r²SCAN run on K2BiIO6 (Fm-3m) finished: V/N = 14.7 Å^3/atom
r2SCAN+rVV10 run on Rb2AlBS4 (Fddd) finished: V/N = 25.6 Å^3/atom
r²SCAN run on NaSrVO4 (P21/c) finished: V/N = 14.3 Å^3/atom
r²SCAN run on RbTiIO6 (P312) finished: V/N = 16.3 Å^3/atom